DFT results

| Compound | Space group | System | Method | Average surface energy [J m-2] | Tensile surface stress averaged over both faces and all in-plane directions [N/m] |
|---|---|---|---|---|---|
| HfAl2Ge | I4/mmm, tetragonal | (101)-oriented surface, top layer Al, then Hf and, on the other side, top layer Ge, then Al | DFT-r2SCAN | 1.49 | 1.1 |